Simulation summary

When oxygen vacancy with incorporated nitrogen near the interface of amorphous SiO2 on amorphous InGaZnO4, model 2 (1.3 Å into the amorphous InGaZnO4 from interface 2) is calculated with HISS (remark: one site in one model; a lower structure may be missing; the passivant doesn't stay bonded at the defect; includes a wider rearrangement of the stack; an unsure charge correction; not checked against measurements), the E_bind of N (isolated-atom reference, positive = stable against loss of the atom), EF at the amorphous InGaZnO4 VBM is 5.86 eV. We ran HISS on an O vacancy with added N near the interface of SiO2 on Si0.5Ge0.5(001) strained to Si (0.3 Å into the Si0.5Ge0.5 from interface 1) (remark: one site in one model; not checked against measurements) and found that its Eb(N) at constant q = 0 (vs. free N atom, Eb > 0 means bound) is 5.56 eV, its N BE w.r.t. isolated atom (Fermi level at Si0.5Ge0.5 VB maximum, positive = bound) is 5.56 eV, its energy gain on capture of a neutral N atom from vacuum (Fermi level at the centre of the Si0.5Ge0.5 gap, positive if exothermic) is 6.04 eV and its Eb vs. free N atom (EF = Ec of Si0.5Ge0.5, > 0 if bound) is 6.53 eV. We ran DFT-HSE06 on a vacant O site with nitrogen introduced, located close to where amorphous Al2O3 meets the (001) face of bixbyite In2O3 (0.1 Å into the amorphous Al2O3 from interface 1) (remark: one site in one model; includes a wider rearrangement of the stack; not checked against measurements) and found that its Eb(N) at constant q = +1 (vs. free N atom, Eb > 0 means bound) is 3.39 eV and its Eb(N) at constant q = 0 (vs. free N atom, Eb > 0 means bound) is 3.63 eV. We ran HISS on an O vacancy with added N near the interface of amorphous Al2O3 on amorphous InGaZnO4 (0.7 Å into the amorphous InGaZnO4 from interface 2) (remark: one site in one model; a lower structure may be missing; not checked against measurements) and found that its binding energy of N relative to a free N atom (positive if bound), Fermi level at midgap of amorphous InGaZnO4 is 1.95 eV and its N binding energy with EF at the conduction band edge of a-InGaZnO4 (free-atom reference, positive = bound) is 5.35 eV. When O vacancy with added N near the amorphous HfO2/amorphous In3GaZn2O8 interface (0.0 Å into the amorphous HfO2 from interface 2) is calculated with DFT-r2SCAN (remark: one site in one model; includes a wider rearrangement of the stack; a lower structure may be missing; not checked against measurements), the Eb(N) at constant q = +2 (vs. free N atom, Eb > 0 means bound) is 2.29 eV, the E_bind of N (isolated-atom reference, positive = stable against loss of the atom), EF at the amorphous In3GaZn2O8 VBM is 3.00 eV, the binding energy of N relative to a free N atom (positive if bound), Fermi level at midgap of amorphous In3GaZn2O8 is 2.29 eV and the N binding energy with EF at the conduction band edge of a-In3GaZn2O8 (free-atom reference, positive = bound) is 2.50 eV. We ran HISS on an O vacancy with added N near the interface of amorphous Al2O3 on amorphous InGaZn4O7 (0.2 Å into the amorphous Al2O3 from interface 1) (remark: one site in one model; a nearby site is lower; a lower state of another sort isn't counted; a lower structure may be missing; includes a wider rearrangement of the stack; not checked against measurements) and found that its Eb(N) at constant q = +2 (vs. free N atom, Eb > 0 means bound) is 2.20 eV, its E_bind of N (isolated-atom reference, positive = stable against loss of the atom), EF at the amorphous InGaZn4O7 VBM is 3.35 eV and its binding energy of N relative to a free N atom (positive if bound), Fermi level at midgap of amorphous InGaZn4O7 is 2.20 eV. When an O vacancy with added N near the interface of amorphous Al2O3 on amorphous InGa3Zn2O8 (0.7 Å into the amorphous Al2O3 from interface 1) is calculated with DFT-HSE06 (remark: one site in one model; not checked against measurements), the Eb(N) at constant q = 0 (vs. free N atom, Eb > 0 means bound) is 6.11 eV. We ran DFT-HSE06 on O vacancy with added N near the amorphous HfO2/amorphous InGaZn4O7 interface (1.0 Å into the amorphous HfO2 from interface 1) (remark: one site in one model; the defect moves or rebonds away from this site; a lower structure may be missing; a nearby site is lower; a lower state of another sort isn't counted; includes a wider rearrangement of the stack; not checked against measurements) and found that its E_bind of N (isolated-atom reference, positive = stable against loss of the atom), EF at the amorphous InGaZn4O7 VBM is 2.87 eV and its binding energy of N relative to a free N atom (positive if bound), Fermi level at midgap of amorphous InGaZn4O7 is 1.64 eV. We ran HISS on O vacancy with added N near the amorphous HfO2/amorphous InGa3Zn2O8 interface (5.8 Å into the amorphous HfO2 from interface 1) (remark: one site in one model; a lower structure may be missing; includes a wider rearrangement of the stack; not checked against measurements) and found that its Eb(N) at constant q = +2 (vs. free N atom, Eb > 0 means bound) is 1.73 eV, its E_bind of N (isolated-atom reference, positive = stable against loss of the atom), EF at the amorphous InGa3Zn2O8 VBM is 7.60 eV and its binding energy of N relative to a free N atom (positive if bound), Fermi level at midgap of amorphous InGa3Zn2O8 is 3.79 eV. When O vacancy with added N near the amorphous Al2O3/amorphous SiO2 interface (1.2 Å into the amorphous Al2O3 from interface 1) is calculated with HISS (remark: one site in one model; a nearby site is lower; a lower state of another sort isn't counted; includes a wider rearrangement of the stack; a lower structure may be missing; not checked against measurements), the Eb(N) at constant q = +2 (vs. free N atom, Eb > 0 means bound) is 2.77 eV, the E_bind of N (isolated-atom reference, positive = stable against loss of the atom), EF at the amorphous Al2O3 VBM is 3.11 eV and the binding energy of N relative to a free N atom (positive if bound), Fermi level at midgap of amorphous Al2O3 is 4.49 eV. When an O vacancy with added N near the interface of monoclinic HfO2(001) on amorphous SiO2 (0.2 Å into the monoclinic HfO2 from interface 1) is calculated with HISS (remark: one site in one model; not checked against measurements), the Eb(N) at constant q = 0 (vs. free N atom, Eb > 0 means bound) is 5.47 eV, the Eb(N) at constant q = -1 (vs. free N atom, Eb > 0 means bound) is 8.64 eV and the binding energy (positive if bound) relative to a free N atom (Fermi level at the CBM of monoclinic HfO2) is 8.42 eV. When an O vacancy with added N near the interface of amorphous Al2O3 on amorphous In3GaZn2O8 (2.6 Å into the amorphous In3GaZn2O8 from interface 1) is calculated with HISS (remark: one site in one model; includes a wider rearrangement of the stack; not checked against measurements), the N binding energy with EF at the conduction band edge of a-In3GaZn2O8 (free-atom reference, positive = bound) is 4.66 eV.